SrIrO₃ (P6₃mc) was studied in r2SCAN meta-GGA, where its cell volume per atom equals 14.0 Å3/atom.
Within r2SCAN meta-GGA, Mn₃Co(0001) (P6₃/mmc) (5.8 Å film) is found to have a surface energy σ of 1.65 J m⁻².
Within r2SCAN meta-GGA, the point defect Pd_Ru in TiTa₃RuCo₇ (R3m) (1 in 4) is found to have a density of states N(E) averaged over approximately EF ± 0.4 eV of 1.052 states/eV per atom, a spin polarisation of the electronic states near the Fermi level of -8.63 % and a largest atomic spin magnetic moment of 1.596 μB.
Within r2SCAN meta-GGA, the neutral point defect V_Ge (site 5 of 7) in Ge₁₃C (I-4m2) (28-atom cell) is found to have an average outward displacement of the defect's nearest neighbors of -0.224 Å and a largest displacement of a host atom of 0.228 Å.
Within DFT-LDA, MnCo2Se6 (C2/m) is found to have a net spin moment of 0.31 μB/atom.
Nb₃AsP₂ (Fdd2) was studied in BEEF-vdW (remark: doubtful: it includes the strain energy of another functional's geometry), where its formation enthalpy equals -0.86 eV per atom.
The point defect Pb_Zn in kesterite-type Cu₂ZnGeS₄ (1 in 5) was studied in r²SCAN+rVV10, where its substitutional energy equals 2.00 eV.
Ba₂CaB₂Se₅S (P1) was studied in HSE06 hybrid DFT, where its mixing energy relative to Ba₂CaB₂S₆ and Ba₂CaB₂Se₆ in the C2/m structure equals 1.502 meV atom⁻¹.
The (001) surface of ZrGa2Al3 (C2/c) (3.9 Å film) was studied in DFT-LDA, where its WF equals 4.37 eV.
The point defect Ge_As in Ba₂ScAsO₆ (Fm-3m) (1 in 4) was studied in DD-r²SCANH (remark: doubtful: the moment doesn't fit the electron count, so bands are partly filled on this k-mesh), where its computed HOMO-LUMO gap equals 0.000 eV, its net spin magnetic moment per cell equals 0.500 μB and its largest atomic spin magnetic moment equals 0.067 μB.
La₂Hf₂O₅Se₂(101) (I4/mmm) (4.0 Å film) was studied in DFT (PBEsol), where its conduction band minimum below the vacuum level equals 2.50 eV.
Within HSE12s, scheelite GdVO₄ is found to have a net spin moment of 1.17 μB/atom.
Pd₂AuSi₄(10-11) (R-3m) (10.0 Å film) was studied in PBEsol+DMFT, where its maximum dynamically screened moment of a d shell in the paramagnetic state equals 0.027 μB, its largest equal-time local magnetic moment of any d shell equals 0.791 μB and its quasiparticle mass renormalization equals 1.003.
CoPt5 (P-62m) was studied in r2SCAN meta-GGA, where its largest atomic spin magnetic moment equals 2.377 μB.
Within r2SCAN meta-GGA, Ba₂Au (I4/mmm) is found to have a lattice parameter a of 4.062 Å and a lattice parameter c of 15.23 Å.
Within HSE06+D3, Sb₂AsS₂ (C2/m) is found to have a lattice parameter a of 10.79 Å, a cell length b of 3.933 Å and a lattice parameter c of 12.47 Å.